Calculated properties

Crystal; Space group; System; Theory; Remark; Result
hafnon (hafnium orthosilicate); -; migration of the Mg interstitial, path: the lowest for long-range travel along one line, charge +2; HSE; not checked against measurements; "lowest principal value of the saddle's elastic dipole less the ground state's orientation average (positive if it expands the crystal) -0.9 eV; middle principal value of the saddle's elastic dipole less the ground state's orientation average (positive if it expands the crystal) 2.4 eV; highest principal value of the saddle's elastic dipole less the ground state's orientation average (positive if it expands the crystal) 3.6 eV"
aqueous cleavage of the Al-O bond of Al(OH)2(H2O)-OSi(OH)3 (a cluster model of a silicate of Al) by two HF; -; reactants plus 3 explicit H2O, preformed etchant complex conc. 1 M, incoming group attaches to the metal first; r2SCAN-D4/SMD//B3LYP-D4; "this method missed its lab check; includes the metal's uptake of water; the metal may hold too few waters; forms with a further bridge, which can be much lower, were left out"; "Gibbs energy of the reactant complex relative to the separated reactants (25 °C) -36.4 kJ/mol; Gibbs energy of the first transition state relative to the separated reactants (Al-F forms and H transfer, 25 °C) -10.9 kJ/mol; Gibbs energy of the first intermediate relative to the separated reactants (with the bond whole and a new group other than water on the metal, 25 °C) -74.7 kJ/mol; Gibbs energy of the second transition state relative to the separated reactants (Al-F forms, 25 °C) -39.3 kJ/mol; Gibbs energy of the second intermediate relative to the separated reactants (with the bond whole and a new group other than water on the metal, 25 °C) -97.5 kJ/mol; Gibbs energy of the third transition state relative to the separated reactants (2 H transfers, 25 °C) -67.7 kJ/mol"
amorphous HfO2 with 6.7 OH/nm²; -; reaction O-H* + RuO4 → O-RuO3(OH)*, surface cell area 1.19 nm², p = 10 Pa; transition-state theory on r2SCAN+rVV10; "this method missed its lab check on sticking probabilities; one patch of a glass that a learned potential made"; log10 of the reverse rate constant in s⁻¹ (250 °C) 9.5
t-phase Hf0.25Zr0.75O2 (space group P42/nmc) with 3.12 cation% Ce; -; zero pressure, one Zr24Hf7CeO64 SQS; r2SCAN+rVV10; not checked against measurements; "Hill bulk modulus 196 GPa; Hill shear modulus 76 GPa"
gas-phase reaction e + PH(OH) → P(OH) + H⁺ + 2e; -; -; CCSD(T)//ωB97X-D3(BJ); not checked against measurements; thermochemical threshold energy at 0 K 16.69 eV
the gas-phase reaction Sb(OtBu)3 → Sb(OH)(OtBu)2 + Me2C=CH2; -; -; ωB97M-V//PBE0-D3(BJ); not checked against measurements; "activation enthalpy at 298 K (one step) 226.7 kJ/mol; Gibbs energy of activation at 298 K and 1 bar (one step) 222 kJ/mol; Gibbs energy of activation at 500 K and 1 bar (one step) 220 kJ/mol; Gibbs energy of activation at 700 K and 1 bar (one step) 217 kJ/mol"
GaN (gallium(III) nitride); P63mc; wurtzite, uniaxial compression along [0001], all other stress components relaxed; r²SCAN; not checked against measurements; "ideal compressive strength (first peak of the true stress) 33.2 GPa; engineering compressive strain at the peak stress 12 %; ratio of the ideal strength to the Young's modulus 0.092"
gaseous Bi(OMe)2; -; name: dimethoxobismuth; binary-encounter-Bethe (BEB) theory on Hartree-Fock orbitals with an ωB97M-V threshold; not checked against measurements; "electron-impact ionization rate coefficient (Maxwellian electrons, kT = 2 eV) 5.5e-16 m³/s; electron-impact ionization rate coefficient (Maxwellian electrons, kT = 3 eV) 3.3e-15 m³/s; electron-impact ionization rate coefficient (Maxwellian electrons, kT = 5 eV) 1.8e-14 m³/s; electron-impact ionization rate coefficient (Maxwellian electrons, kT = 10 eV) 9e-14 m³/s"
HF-mediated Si–N bond scission in the SiCN model cluster Si(NH2)3-NHSi(CH3)3 in water; -; associative attack at 1 molar etchant, with 3 more water molecules included explicitly; r2SCAN-D4/SMD//B3LYP-D4; this method missed its lab check; "Gibbs energy of the reactant complex relative to the separated reactants (25 °C) -13.2 kJ/mol; Gibbs energy of the first transition state relative to the separated reactants (Si-F forms, 25 °C) 4.1 kJ/mol; Gibbs energy of the first intermediate relative to the separated reactants (adduct, 25 °C) -51.5 kJ/mol; Gibbs energy of the second intermediate relative to the separated reactants (adduct, 25 °C) -20.6 kJ/mol; Gibbs energy of the third transition state relative to the separated reactants (H transfer, 25 °C) -7.7 kJ/mol; Gibbs energy of the third intermediate relative to the separated reactants (adduct, 25 °C) -22.8 kJ/mol"
amorphous InGaZnO4 of low density (5.24 g/cm³); -; "O atom (bonded to 1 In and 2 Ga; 2.76 Å from the defect) at interstitial H (charge -1; as a hydroxyl; nearest metals Zn at 2.7 Å, In at 2.7 Å, Ga at 3.0 Å, Ga at 3.1 Å and In at 3.2 Å)"; r²SCAN; "such values missed their lab check; a learned potential made the glass; metals trap two of the electrons, and in HSE06 such forms are almost never as stable as charge +1; includes a lasting rearrangement of the glass"; "quadrupole coupling C_Q of ¹⁷O 4.12 MHz; field-gradient asymmetry η 0.62"
Al3 Pt2; P-3m1; -; r²SCAN; not checked against measurements; "Schottky defect formation energy per formula unit (defects far apart) 8.42 eV; antisite pair formation energy (defects far apart) 4.57 eV; Pt Frenkel pair formation energy (defects far apart) 3.12 eV; Al Frenkel pair formation energy (defects far apart) 3.19 eV"
cubic SrTiO3; Pm-3m; Ta on Ti's site; HSE06 + a hydrogenic model with r2SCAN's band mass; "spin-orbit coupling matters here, and is left out; less sure for a partly filled d or f shell; the host's gap is unsure; this method missed its lab check"; "transition level above valence band (+1/0) 3.33 eV; transition level below conduction band (+1/0) 0.00 eV"
TiN (titanium mononitride); Fm-3m; substrate-free layer, 0.64 nm thick, parallel to the (100) plane, 3 layers of atoms, upper face decorated with ordered hydrogen adatoms at an areal density of 5.6 nm⁻²; r²SCAN; "this method missed its lab check on elements' work functions; the adsorbed layer is unstable against desorbing as molecules"; work function (mean of the top and bottom faces) 4.02 eV
beta-silicon nitride; -; S_N, N sublattice position coordinated by 3 Si atoms, mean separation 1.74 Å, total spin magnetization 0 μB (charge state -1), 1 μB (charge state -2), metastable state of the -1 defect; HISS; "it has rearranged away from the named sites; one charge is never the lowest (negative U); such values missed their lab check"; "relaxation energy (charge -1, from the geometry of charge -2) 1.26 eV; Huang Rhys factor (charge -1, from the geometry of charge -2) 39; effective phonon energy (charge -1, along the -1/-2 configuration coordinate) 28 meV; relaxation energy (charge -2, from the geometry of charge -1) 1.34 eV; Huang Rhys factor (charge -2, from the geometry of charge -1) 39; effective phonon energy (charge -2, along the -1/-2 configuration coordinate) 30 meV"
solid Hf(C5H5)2(CH3Se)2 (CH3Se has SMILES C[Se-]); -; crystalline molecular solid of P41212 symmetry, 4 formula units per primitive unit cell; r2SCAN+rVV10//rev-vdW-DF2; the same calculation in rev-vdW-DF2 missed its lab check on differences between like compounds; "static sublimation energy (no vibrations) 128.7 kJ/mol; sublimation enthalpy at 298 K 124.3 kJ/mol"
gas-phase reaction Mn(nacnac)2 → Mn(nacnac) + nacnac; -; nacnac: N,N'-dimethyl-2,4-pentanediiminato; a collision-limit estimate on PBE0-D3(BJ); not checked against measurements; "log10 of an upper bound on the high-pressure rate constant in s⁻¹ (200 °C) -23.1; log10 of an upper bound on the high-pressure rate constant in s⁻¹ (300 °C) -15.4; log10 of an upper bound on the high-pressure rate constant in s⁻¹ (400 °C) -10.0"